Simulation summary

orthorhombic tridymite (silica) (space group C222₁, orthorhombic), (001) biaxial strain, ε = +1.2%; DFT (PBE); ΔE vs. the undeformed cell 0.496 meV/atom; ⟨σ_∥⟩ (tension positive) 0.773 GPa